Calculated properties

When Ag4Zn2TiGeTe8 (space group C2) is calculated with r²SCAN, the density ρ is 5.775 g cm⁻³, the mean distance to the closest neighbouring atom is 2.666 Å, the a is 8.980 Å, the unit cell dimension b is 12.14 Å, the unit-cell parameter c is 8.983 Å and the conventional unit cell angle β is 90.01 °.
We ran r²SCAN on Pb4Zn2N2AsP (space group Pm) and found that its mean atomic volume is 23.1 Å³/atom.
We ran GGA-PBEsol on Na2Se (space group Pn-3m) (remark: doubtful) and found that its direction-averaged hole mass mh (harmonic mean) is 1.051 m0.
We ran HSE on TiCrSb (space group Pnma) (cell parameters taken from ZrCrSb) (remark: doubtful) and found that its largest local spin magnetic moment μ_spin is 3.678 μB.